Simulation summary

| Formula | Space group | System | Theory | Remark | Result |
|---|---|---|---|---|---|
| the Σ49 (853)[-111] symmetric tilt grain boundary in bcc Ta | - | - | PBEsol + SOC + Landauer transport | the same calculation in r2SCAN missed its lab check | areal resistance 0.731 fΩ m²; mean electron reflectivity 56.3 %; area-normalized Landauer conductance 0.7704 ×10¹⁵ S/m² |
| monoclinic HfO2 | P21/c | N migration by the interstitial mechanism, path: the lowest for long-range travel within one plane, charge +3 | HSE | not checked against measurements | lowest principal value of the elastic dipole difference, saddle point minus orientation-averaged ground state (positive = expansive) 1.4 eV; intermediate principal value of the saddle-point elastic dipole tensor relative to the orientation-averaged ground state (positive = expansive) 5.4 eV; largest principal value of the saddle-point elastic dipole tensor relative to the orientationally averaged ground-state dipole tensor (positive for lattice expansion) 14.7 eV |
| the aqueous conversion of [Cu(C3H6NO2)(H2O)4]⁺ (octahedral, doublet, ligand bound by 1 amine N and 1 carboxyl O) to [Cu(C3H6NO2)(H2O)2]⁺ (square planar, doublet, ligand bound by 1 amine N and 1 carboxyl O) | - | balanced by liquid water; ligand, in any protonation state: L-alaninate | PBE0-D3(BJ)/SMD//B3LYP-D4 with no outer waters | not checked against measurements | standard Gibbs energy change (ΔG°, 25 °C) 1.9 kJ/mol |
| aqueous cleavage of the Si-Si bond of Si(OH)3-SiH2BH3⁻ (a cluster model of boron-doped silicon) by HF | - | 3 additional explicit H₂O, etchant at 1 mol L⁻¹, associative reaction path | PBE0-D3(BJ)/SMD//B3LYP-D4 | this method missed its lab check | relative Gibbs energy of the pre-reactive complex (25 °C, separated reactants as zero) 13.6 kJ/mol; ΔG‡(TS1) vs. separated reactants (Si–F formation, 25 °C) 89.6 kJ/mol; free energy of the adduct intermediate relative to the isolated reactants at 25 °C 63.1 kJ/mol; free energy of the second transition state (Si–Si bond breaking, 2 hydrogen transfers) with respect to the isolated reactants at 25 °C 167.0 kJ/mol; relative Gibbs energy of the post-reaction complex (25 °C, separated reactants as zero) -105.7 kJ/mol |
| amorphous InGaZnO4 of low density (4.75 g/cm³) | - | O atom (bonded to 2 In and 1 Ga; 3.37 Å from the defect) at interstitial H (charge +1; as a hydroxyl; nearest metals Ga at 2.5 Å, In at 2.8 Å, In at 2.9 Å, In at 3.0 Å and In at 3.0 Å) | r²SCAN | such values missed their lab check; a learned potential made the glass; includes a lasting rearrangement of the glass | ¹⁷O quadrupole coupling C_Q (eQV_zz/h) -4.06 MHz; quadrupole asymmetry parameter η 0.65 |
| gaseous SiF(NH2)3 | - | name: triaminofluorosilane | ωB97X-D3(BJ) | - | Hirshfeld charge on Si 0.50 e; Hirshfeld charge on F -0.22 e; minimum Hirshfeld fragment charge q(NH₂) of one amido ligand -0.10 e; highest Hirshfeld charge on an NH2 ligand -0.08 e |
| tetragonal GeSi3 | #115 | substitutional hydrogen on the germanium site (H_Ge), alloy with an ordered atomic arrangement | HSE | may be too deep; this method missed its lab check | charge-state transition level (0/-) referenced to the VBM 0.63 eV; charge-state transition level (0/-) under the CBM 0.29 eV |
| isolated system of one neutral lithium atom and one neutral indium atom | - | state: lowest found, energy reference: free atoms | scalar-relativistic LDA | not checked against measurements | pair interaction energy at an interatomic distance of 2.4 Å -0.834 eV |
| Al adatom on freestanding monolayer 1T-PtS2 | - | - | r²SCAN+rVV10 | the same atoms are lower as another defect; such values missed their lab check | charge-state transition level (2+/+) referenced to the VBM -0.39 eV; charge-state transition level (2+/+) under the CBM 2.45 eV; (+2/+1) transition level referenced to vacuum -7.07 eV; charge-state transition level (+/0) referenced to the VBM 0.92 eV; charge-state transition level (+/0) under the CBM 1.14 eV; (+1/0) transition level referenced to vacuum -5.76 eV |
| polar Pca2₁ phase of ZrO2 with 3.12 cat.% Sr and compensating vacancies on 1.56% of O sites | - | +2% biaxially strained (111) film, disorder represented by a single Zr31SrO63 SQS, concerted polarization flip via Pbcm as the oxygens pass between cations from one side of their plane to the other | HSE06 on r²SCAN+rVV10 geometries | - | theoretical VBM–CBM gap (at the transition state) 4.89 eV |
| amorphous indium gallium zinc oxide (In:Ga:Zn = 2:1:1 in atomic ratio) with interstitial hydrogen | - | 171-atom cell, configuration 8 | HISS + transition-state theory with r²SCAN prefactors | a learned potential made the glass; the activation energy is too high, to judge by measurements | log D (base 10, D in cm²/s) for the +1 charge state at 100 °C -24.0; log D (base 10, D in cm²/s) for the +1 charge state at 200 °C -19.3; log D (base 10, D in cm²/s) for the +1 charge state at 300 °C -16.4; log D (base 10, D in cm²/s) for the +1 charge state at 400 °C -14.3 |
| AlN in the flat-layer P6_3/mmc-type hexagonal structure (planarity imposed), with Ca on 16.7% and Si on 16.7% of cation sites | - | zero stress, one Al32Ca8Si8N48 special quasirandom structure (SQS) | r²SCAN+rVV10 | not checked against measurements | energy relative to the wurtzite phase 318.7 meV per formula unit |
| gaseous Re(O)Me⁺ | - | quartet, cation of: methyloxorhenium | r²SCAN-D4//ωB97X-D3(BJ) | the doublet is spin-contaminated, so the true gap may differ much; a ground state's spin is unsure | change in electronic energy from quartet to doublet 0.25 eV |
| Pca2_1 Hf0.5Zr0.5O2 (111) slab in vacuum (2 cation layers) | - | polarization along the c axis, alternating Hf/Zr layers, coverage of 4 H2O per 45 Å² on each surface | r²SCAN+rVV10 | not checked against measurements | Δd_1,2/d_bulk (cation layers counted from the positive-polarization face) 1.4 % |
| isolated system of one neutral tantalum atom and one neutral thallium atom | - | state: lowest found, energy reference: free atoms | scalar-relativistic MP2 | not checked against measurements; lacks spin-orbit coupling, which matters here | pair interaction energy at an interatomic distance of 2 Å 3.436 eV; pair interaction energy at an interatomic distance of 2.2 Å 0.365 eV; pair interaction energy at an interatomic distance of 2.4 Å -0.764 eV; pair interaction energy at an interatomic distance of 2.6 Å -1.180 eV |
| zincblende SiGe | - | vacancy-hydrogen pair (V_Si–H_i), an ordered alloy, charge +1, C3v symmetry, atom: the defect's H, with 1 Ge as neighbours | r²SCAN | the cell may be too small | harmonic ZPE(H) − ZPE(D) 54 meV |